| Compound | Space group | System | Functional | Remark | Result |
|---|---|---|---|---|---|
| tetragonal (P42/nmc) ZrO2 with La on 6.25% of the cation sites and compensating vacancies on 1.56% of the O sites | - | stress-free, one quasi-random Zr30La2O63 cell | DFT (PBEsol) | the same calculation in r2SCAN+rVV10 missed its lab check | energy referenced to the polar Pca21 structure -0.4 meV per formula unit |
| bare (010) surface of NiSi (space group Pnma, b < a and b < c) | - | surface Si atom (bonded to 4 Ni and Si, and to Al of the adsorbate; 0.1 Å above the adsorbate-free surface's top heavy atom) beside reacted AlMe2Cl (split into CH3AlCl (on Ni and Si) and CH3 (on Si)), coverage 0.89 per nm² | r²SCAN+rVV10 | the thin slab distorts; the surface is metastable, as it has a lower form; other products may be lower | shortest Si-Ni bond distance 2.27 Å; longest Si-Ni bond distance 2.52 Å; Si–Si bond length 2.52 Å; Si–Al(ads) bond length 2.47 Å |
| BN | F-43m | H on N's site, charge +2, no free-carrier scattering, 1e20 defects/cm³ | HSE06 (partly with r²SCAN force constants) + T-matrix and Boltzmann transport | the same calculation in r2SCAN missed its lab check on dopants that give free carriers; from a small supercell, whose images affect the defect strongly; rough, as a distortion around the defect is nearly unstable | average phonon-defect scattering rate at 3 THz due to the mass difference only 0.022 ns⁻¹; average phonon-defect scattering rate at 4 THz due to the mass difference only 0.068 ns⁻¹; average phonon-defect scattering rate at 6 THz due to the mass difference only 0.33 ns⁻¹; average phonon-defect scattering rate at 8 THz due to the mass difference only 1.0 ns⁻¹; average phonon-defect scattering rate at 12 THz due to the mass difference only 4.4 ns⁻¹; average phonon-defect scattering rate at 16 THz due to the mass difference only 16 ns⁻¹ |
| gas-phase reaction Al(CH3CH(CH2)CH3)2(CH2CHCH2) → AlH(CH3CH(CH2)CH3)(CH2CHCH2) + CH3C(CH2)CH3 | - | - | transition-state theory on PBE0-D3(BJ) with Lindemann falloff | the same calculation in ωB97M-V missed its lab check on main-group rates; the saddle lies below the separated products; a bond opens before this saddle, over an unknown barrier | log10 of the upper limit to the rate constant in s⁻¹ at 300 °C in 100 Pa of N2 3.1 |